Calculated properties

Formula, Symmetry, System, Method, Remark, Result
"Au2/MoS₂ monolayer, freestanding, with 1 in 16 top S atoms vacant", -, "most stable structure located, not reacted with the substrate", r2SCAN+rVV10, this method missed its lab check; each separated part has a vacancy of its own, "energy gain per atom on clustering of isolated adatoms (positive if clustering is favorable) -0.42 eV; adatom detachment energy (one atom, final state an isolated adatom) -0.84 eV"
elemental silicon (Si), "Fd-3m, #227", "Ga_Si at a Lomer edge dislocation, Burgers vector 1/2⟨110⟩, line along ⟨110⟩, glide plane (001), core structure: 5/7 ring, one defect per 15.4 Å of line", DFT (r2SCAN), this method missed its lab check; the crystal between the cell's cores is strongly sheared, "defect–dislocation interaction energy, attraction counted as positive, Fermi energy 0.21 eV above the valence band edge 0.76 eV; defect–dislocation interaction energy, attraction counted as positive, Fermi energy 0.54 eV above the valence band edge 0.76 eV"
a-Ga-Zn-O (cation ratio Ga:Zn = 1:5), -, "Zn atom (bonded to 4 O; 2.67 Å from the defect) at interstitial H (charge +1; as a hydroxyl; nearest metals Zn at 2.3 Å, Zn at 2.4 Å, Zn at 2.5 Å, Zn at 2.7 Å and Zn at 2.7 Å)", DFT (r2SCAN), "not checked against measurements; a learned potential made the glass; includes a lasting rearrangement of the glass; without the cell's charged background, about 0.2 eV higher per unit of positive charge; with the core hole its sign may differ", initial-state Zn 1s core-level binding energy shift relative to the Zn average in the defect-free film -0.32 eV; initial-state Zn 1s core-level binding energy shift relative to the same atom in the defect-free structure 0.02 eV
Ga₂O₃ (amorphous), -, "interstitial H (charge 0; as unbonded H; nearest metals Ga at 2.6 Å, Ga at 2.9 Å, Ga at 2.9 Å, Ga at 2.9 Å and Ga at 3.0 Å)", DFT (r2SCAN), not checked against measurements; a learned potential made the glass; the structure isn't a minimum in HSE06; this form is never the stable one in HSE06, "standard deviation of the full EPR spectrum due to In, Ga and H hyperfine splittings 24.5 mT; standard deviation σ of the entire In, Ga and H hyperfine pattern in ESR after removing the nucleus with the largest contribution 2.1 mT; spin delocalization (participation ratio, fraction of the ~180-atom cell) 0.012"